Crystal & Method & Remark & Result \\
\hline
amorphous Hf$_{0.55}$Al$_{0.45}$O$_{1.23}$N$_{0.37}$ & r2SCAN with HSE06's shift & a learned potential made the glass & calculated optical band gap E$_{g}$ from the Tauc plot 4.22 eV; index of refraction at 633 nm 2.084 \\
amorphous Ta$_{2}$O$_{5}$–Ga$_{2}$O$_{3}$–Nb$_{2}$O$_{5}$ (50 mol% Ta$_{2}$O$_{5}$, 34 mol% Ga$_{2}$O$_{3}$, 16 mol% Nb$_{2}$O$_{5}$) & r2SCAN with HSE06's shift & a learned potential made the glass & calculated optical band gap E$_{g}$ from the Tauc plot 4.53 eV; index of refraction at 633 nm 2.030 \\
amorphous Co$_{76}$B$_{13}$W$_{11}$ & r²SCAN & a learned potential made the glass & dens. 10.31 g/cm^3; average number of nearest neighbors per atom 12.3; bond length (mean) 2.481 Å; energy of formation 0.120 eV atom⁻¹ \\
amorphous In$_{2}$O$_{3}$-SnO$_{2}$-Ga$_{2}$O$_{3}$ (molar ratio 34.1:48.5:17.4) & r2SCAN with HSE06's shift & a learned potential made the glass & index of refraction at 633 nm 2.058 \\
amorphous Ge6Se74Te20 & r²SCAN & a learned potential made the glass & static k value 15.0 \\
amorphous GeO$_{2}$-TiO$_{2}$ (molar ratio 78:22) & r2SCAN with HSE06's shift & a learned potential made the glass & calculated optical band gap E$_{g}$ from the Tauc plot 4.92 eV; index of refraction at 633 nm 1.737 \\
amorphous Te$_{78}$Ge$_{14}$Ga$_{8}$ & r2SCAN with HSE06's shift & a learned potential made the glass & index of refraction at 1550 nm 4.331 \\
amorphous Fe$_{63}$B$_{19}$Ta$_{18}$ & r²SCAN & a learned potential made the glass & dens. 9.913 g/cm^3; average number of nearest neighbors per atom 12.1; bond length (mean) 2.555 Å; energy of formation 0.0214 eV atom⁻¹ \\
amorphous Ge31Sb7Te32Se30 & r2SCAN with HSE06's shift & a learned potential made the glass; this method failed a lab check: Tauc gap, between like materials & calculated optical band gap E$_{g}$ from the Tauc plot 0.787 eV \\
amorphous Si59Al25K16 oxide & r²SCAN & a learned potential made the glass & static k value 5.58 \\
amorphous SiO$_{2}$–ZnO (66 mol% SiO$_{2}$, 34 mol% ZnO) & r²SCAN & a learned potential made the glass & static k value 5.93 \\
amorphous HfO$_{2}$–Al$_{2}$O$_{3}$–ZrO$_{2}$ (56.1 mol% HfO$_{2}$, 17 mol% Al$_{2}$O$_{3}$, 26.9 mol% ZrO$_{2}$) & r2SCAN+rVV10 & a learned potential made the glass & dens. 7.134 g/cm^3; modulus of elasticity 145 GPa; average cation coordination number 5.99; bond length (mean) 2.050 Å; energy of formation -3.57 eV atom⁻¹ \\
amorphous ZnO–Ga$_{2}$O$_{3}$–SnO$_{2}$ (49.4 mol% ZnO, 17.6 mol% Ga$_{2}$O$_{3}$, 32.9 mol% SnO$_{2}$) & r2SCAN with HSE06's shift & a learned potential made the glass & index of refraction at 633 nm 2.015 \\
amorphous Fe$_{79}$B$_{12}$Ta$_{9}$ & r²SCAN & a learned potential made the glass & dens. 8.770 g/cm^3; average number of nearest neighbors per atom 12.4; bond length (mean) 2.558 Å; energy of formation 0.0761 eV atom⁻¹ \\
amorphous In$_{2}$O$_{3}$–HfO$_{2}$–Al$_{2}$O$_{3}$ (53.7 mol% In$_{2}$O$_{3}$, 37.4 mol% HfO$_{2}$, 8.9 mol% Al$_{2}$O$_{3}$) & r2SCAN+rVV10 & a learned potential made the glass & dens. 7.201 g/cm^3; modulus of elasticity 116 GPa; average cation coordination number 5.65; bond length (mean) 2.112 Å; energy of formation -2.43 eV atom⁻¹ \\
amorphous Si76La24 oxide & HSE & a learned potential made the glass & calculated bandgap with tail states 6.03 eV \\
amorphous Sb59As9S32 & r2SCAN with HSE06's shift & a learned potential made the glass & index of refraction at 1550 nm 4.539 \\
amorphous Mg$_{0.5}$Si$_{0.5}$O$_{1.07}$N$_{0.29}$ & HSE & a learned potential made the glass & calculated bandgap with tail states 4.29 eV \\
amorphous In64Zn31Ga5 oxide & r²SCAN & a learned potential made the glass & static k value 15.3 \\
amorphous Al$_{2}$O$_{3}$–P$_{2}$O$_{5}$–SiO$_{2}$ (43 mol% Al$_{2}$O$_{3}$, 22.3 mol% P$_{2}$O$_{5}$, 34.7 mol% SiO$_{2}$) & r2SCAN+rVV10 & a learned potential made the glass & dens. 2.536 g/cm^3; modulus of elasticity 78.3 GPa; average cation coordination number 4.10; bond length (mean) 1.675 Å; energy of formation -2.91 eV atom⁻¹ \\
amorphous HfO$_{2}$–SrO–TiO$_{2}$–Al$_{2}$O$_{3}$ (74.6 mol% HfO$_{2}$, 13.5 mol% SrO, 8.3 mol% TiO$_{2}$, 3.6 mol% Al$_{2}$O$_{3}$) & r2SCAN with HSE06's shift & a learned potential made the glass & calculated optical band gap E$_{g}$ from the Tauc plot 4.60 eV; index of refraction at 633 nm 2.045 \\
amorphous In63Sn31Ga6 oxide & r2SCAN with HSE06's shift & a learned potential made the glass & index of refraction at 633 nm 2.116 \\
amorphous Nb$_{2}$O$_{5}$–La$_{2}$O$_{3}$–SiO$_{2}$ (61.4 mol% Nb$_{2}$O$_{5}$, 14 mol% La$_{2}$O$_{3}$, 24.6 mol% SiO$_{2}$) & r2SCAN+rVV10 & a learned potential made the glass & dens. 4.557 g/cm^3; modulus of elasticity 68.0 GPa; average cation coordination number 5.75; bond length (mean) 2.047 Å; energy of formation -3.01 eV atom⁻¹ \\
amorphous HfO$_{2}$–Ta$_{2}$O$_{5}$–Sc$_{2}$O$_{3}$–TiO$_{2}$ (75.6 mol% HfO$_{2}$, 12.2 mol% Ta$_{2}$O$_{5}$, 4.1 mol% Sc$_{2}$O$_{3}$, 8.1 mol% TiO$_{2}$) & r²SCAN & a learned potential made the glass & static k value 21.2 \\